CoCl2 surface with (10-14) orientation, top Co atom (originally bonded to 5 Cl) carrying 2 Me2amd (the surface has 2 Cl fewer; Me2amd = N,N'-dimethylacetamidinate), cell area 1.49 nm² / r²SCAN+rVV10 (remark: another spin state is close in energy) / Bader partial charge on the cobalt atom 1.25 e / sum of the Bader charges of the ligands -0.96 e / outward displacement Δz of the cobalt atom 0.46 Å / shortest bond length between the Co atom and the surface 2.46 Å / number of bonds anchoring the cobalt atom to the surface that remain 3
Ge, Ru substitutional (Ru_Ge), most favourable atomic arrangement for each defect charge / DD-r²SCAN / defect relaxation volume for q = 0 -4.1 Å^3 / formation energy sensitivity to equibiaxial tensile strain in the (001) plane for the defect with charge 0, ∂E_form/∂ε 24 meV/% / strain derivative of the defect formation energy under uniaxial tension along [110], charge state 0 12 meV/%
Ir(111), with a quarter layer of O in fcc hollows (2×2), Al atom (in C4H10Al; bonded to 2 C, and to O and 2 Ir of the surface) of reacted AlEt3 (split into C4H10Al (on Ir and O) and C2H5 (on O)), coverage 0.98 per nm² / RPBE ΔSCF on r²SCAN+rVV10 geometries (remark: not checked against measurements; other products may be lower) / core-level Al 2p3/2 binding-energy shift (relative to Al bonded to 3 C in gaseous AlEt3, after adding the adsorbate-free surface's work function) -0.61 eV
amorphous WO3 with 4.1 OH per nm² (a model of tungsten's native oxide), reaction [C4H9S]* + MoO2Cl2 → Cl* + [C4H9S]MoO2Cl at a full inhibitor layer of butanethiol (bound by BuSH + OH* → C4H9S* + H2O; 4.1 per nm²), 1.46 nm² cell / rev-vdW-DF2//r²SCAN+rVV10 (remark: not checked against measurements; one patch of a glass that a learned potential made) / adsorbed-product state energy with respect to the isolated reactants -0.35 eV
Sc-substituted wurtzite GaN (16.7% cation-site substitution), (0001) thin film under +2% biaxial strain, one quasirandom Ga40Sc8N48 supercell / DFT-PBEsol (remark: not checked against measurements) / k_t² 8.3 %
ZnMe2 adsorbed on hydroxylated wurtzite ZnO(0001), with 5.6 bridging OH per nm², non-dissociative adsorption, θ = 0.92 nm⁻² / r²SCAN+rVV10 (remark: the slab has an unscreened polarization field; at best metastable, as a reacted form is lower in r2SCAN+rVV10; a bond of the surface opens) / Bader charge on the adsorbate (net, positive for electron loss) 0.05 e / vacuum energy level shift on adsorption 0.62 eV
NiBr2 (nickel bromide) (R-3m, rhombohedral) / r²SCAN+rVV10//rev-vdW-DF2 (remark: not checked against measurements; open d shells are described poorly without a U) / enthalpy of formation at 298 K from solid Ni and Br2 gas at 1 bar (harmonic approximation) -0.912 eV/atom
amorphous InZnO_x (In/Zn = 1/2), O atom (bonded to 2 In and 3 Zn; 3.07 Å from the defect) at interstitial H (charge +1; as a hydroxyl; nearest metals Zn at 2.5 Å, In at 2.5 Å, In at 2.7 Å, In at 2.7 Å and In at 2.8 Å) / DFT-r2SCAN (remark: such values missed their lab check; a learned potential made the glass) / NQCC C_Q for ¹⁷O 2.67 MHz / quadrupole asymmetry parameter η 0.60
gaseous HfMe(NMe2), name: (dimethylamido)(methyl)hafnium / CCSD(T)//ωB97X-D3(BJ) (remark: not checked against measurements; more diffuse functions might bind the anion more) / VDE of the anion 0.21 eV
tetragonal (P42/nmc) Hf0.5Zr0.5O2 with Y on 6.25% of the cation sites and compensating vacancies on 1.56% of the O sites, clamped to the polar phase's (111) plane at +1% biaxial strain, in its own lowest orientation, one quasi-random Hf15Zr15Y2O63 cell / HSE06 on r²SCAN+rVV10 geometries (remark: not checked against measurements; the tetragonal cell is distorted, and is tetragonal only on average) / energy of the highest filled state with respect to the polar Pca2_1 film's, with the anions as the alignment reference -0.03 eV / conduction band edge relative to that of the polar Pca21 film, with levels aligned at the anions 0.73 eV
RP-structured Sr2TiO4, (001)-oriented film under 0% biaxial strain, space group I4/mmm, axes of the ideal Ruddlesden-Popper cell with a ≤ b / PBEsol on r²SCAN+rVV10 geometries (remark: not checked against measurements) / mean Born effective charge Z*aa of Sr 2.38 e / mean Born charge of strontium in the b direction 2.38 e / mean strontium Born dynamical charge along c 2.71 e / mean Born effective charge Z*aa of Ti 7.02 e / mean Born charge of titanium in the b direction 7.02 e / mean titanium Born dynamical charge along c 5.15 e
clean α-Al2O3(0001) surface, Cl atom (bonded to Si, and to Al of the surface; one of 2 alike) of intact adsorbed Si2Cl6, coverage 0.73 × 10¹⁴ cm⁻² / PBEsol ΔSCF on r²SCAN+rVV10 geometries (remark: not checked against measurements; at best metastable, as a reacted form is lower) / ΔEB(Cl 2p3/2) relative to Si-bonded Cl in Si2Cl6 gas 0.09 eV